DD-RSH-CAM gives Be on Ga's site in GaAl3P4 (P-43m) (an ordered alloy) a shortest Be–P separation, defect charge -1 of 2.23 Å and a displacement of Be from the lattice site in charge state -1 of 0.00 Å.